Simulation summary

- H2S on Si(111) whose top Si atoms each carry one F, undissociated, 0.87 molecules/nm²: r²SCAN+rVV10 (remark: an idealized termination) surface deformation energy 0.13 eV, deformation energy of the adsorbate 0.00 eV, interaction energy between the distorted adsorbate and distorted surface -0.31 eV, nonlocal correlation contribution to the adsorption energy (dispersion) -0.14 eV, ΔZPE of adsorption 0.06 eV, highest-frequency harmonic mode of the adsorbate 2707 cm^-1
- ClF3 adsorbed on hydroxylated α-cristobalite SiO2(101) with 4.9 single Si–OH groups per nm², undissociated, 0.61 molecules/nm²: r²SCAN+rVV10 (remark: at best metastable, as a reacted form is lower in r2SCAN+rVV10) surface deformation energy 0.23 eV, deformation energy of the adsorbate 0.13 eV, interaction energy between the distorted adsorbate and distorted surface -1.06 eV, nonlocal correlation contribution to the adsorption energy (dispersion) -0.18 eV, ΔZPE of adsorption 0.02 eV, highest-frequency harmonic mode of the adsorbate 713 cm^-1